Simulation summary

1. O-precovered W(110) (θ = 0.5 ML, threefold hollows, 2×1 structure), MoO2Cl2 adsorbed, supercell area of 1.13 nm²: RPBE//r2SCAN+rVV10 (remark: not checked against measurements; a bond of the adsorbed molecule is much longer than in the gas) molecular adsorption energy (negative if bound) -0.11 eV
2. Si0.5Ge0.5(100), with OH on each dimer's Si and H on its Ge, on alternate sides of the row, reaction O-H* + Hf(NMe2)4 → O-Hf(NMe2)3* + HNMe2 (Hf(NMe2)4 = tetrakis(dimethylamido)hafnium) at a full inhibitor layer of (dimethylamino)trimethylsilane (bound by SiMe3(NMe2) + H* → SiC3H9* + C2H7N; 3.3 per nm²), less one molecule per cell,, 1.22 nm² cell: rev-vdW-DF2//r2SCAN+rVV10 (remark: not checked against measurements; from a constrained structure, not a true saddle; one random arrangement of the alloy) transition-state energy (relative to the separated reactants) -0.45 eV, activation barrier (from the adsorbed state) 0.18 eV
3. a-Al2O3 with 7.2 OH nm⁻², bearing O-Ru(C5H5)* from O-H* + RuCp2 → O-Ru(C5H5)* + CpH, reaction Ru(C5H5)* + H2 → RuH(C5H5)* + H* (with that H on an atom that held the fragment), supercell area of 1.11 nm²: optB88-vdW//r2SCAN+rVV10 (remark: not checked against measurements; one patch of a glass that a learned potential made; the slab has a lower form) transition-state energy (relative to the separated reactants) 0.92 eV, reaction energy (from the separated reactants to the adsorbed products) 0.29 eV
4. clean Cu(111) surface, reaction Ru(EtCp)2 → Ru(EtCp)* + EtCp* (Ru(EtCp)2 = bis(ethylcyclopentadienyl)ruthenium) at a full inhibitor layer of octylphosphonic acid (bound by OctPO3H2 → PC8H18O3* + ½ H2; 5.4 per nm²), less one molecule per cell,, supercell area of 1.48 nm²: rev-vdW-DF2//r2SCAN+rVV10 (remark: not checked against measurements; a surface atom is drawn up, over an unknown barrier; an inhibitor lifts off the surface, over an unknown barrier; from a constrained structure, not a true saddle; includes a rearrangement of the surface; the inhibitors move aside, over an unknown barrier; the reference layer relaxed to a lower form) transition-state energy (relative to the separated reactants) 4.34 eV, activation barrier (from the adsorbed state) 4.76 eV
5. a-HfO2 with an OH site density of 6.7 sites/nm², reaction O-H* + GaCl3 → O-GaCl2* + HCl at a full inhibitor layer of (dimethylamino)trimethylsilane (bound by SiMe3(NMe2) + H* → SiC3H9* + C2H7N; 2.5 per nm²), supercell area of 1.19 nm²: HSE06-D3(BJ)//r2SCAN+rVV10 (remark: not checked against measurements; from a constrained structure, not a true saddle; one patch of a glass that a learned potential made; the top may be a constrained point on the way into the layer) transition-state energy (relative to the separated reactants) -0.53 eV, shift of the transition-state energy by the inhibitor (inhibited less uninhibited surface, each at its best site) 0.82 eV
6. bare Co(0001), reaction CoCp(CO)2 → Co(C5H5)(CO)* + CO* (CoCp(CO)2 = dicarbonyl(cyclopentadienyl)cobalt) at a full inhibitor layer of acetylacetone (enol) (bound by Hacac → C5H7O2* + ½ H2; 2.7 per nm²), 1.47 nm² cell, gas at 10 Pa: transition-state theory on rev-vdW-DF2//r2SCAN+rVV10 (remark: not checked against measurements; from a constrained structure, not a true saddle; the inhibitors move aside, over an unknown barrier; the top may be a constrained point on the way into the layer; with estimated vibrations) log10 of the net rate per site in s⁻¹, ignoring competing reactions (150 °C) -14.5, log10 of the net rate per site in s⁻¹, ignoring competing reactions (250 °C) -12.0, log10 of the net rate per site in s⁻¹, ignoring competing reactions (350 °C) -10.3
7. bare Pt(111), reaction Hf(OiPr)4 → Hf(OiPr)3* + OiPr* (Hf(OiPr)4 = tetraisopropoxohafnium), 1.67 nm² cell: r2SCAN+rVV10 (remark: this method missed its lab check on barriers; its electronic state is in doubt; the saddle may be that of another motion) activation barrier (from the adsorbed state) 0.84 eV
8. amorphous SiO2 carrying chemisorbed O-Co(C5H5)* (from CoCp2 + O-H*, CpH eliminated), 4.1 OH per nm², reaction Co(C5H5)* + H2 → CoH* + CpH, supercell area of 1.45 nm²: rev-vdW-DF2//r2SCAN+rVV10 (remark: not checked against measurements; a spin crossing wasn't calculated; one patch of a glass that a learned potential made; the precursor's own reaction is doubtful; the slab has a lower form) activation barrier (from the adsorbed state) 0.71 eV, transition-state energy (relative to the separated reactants) -0.17 eV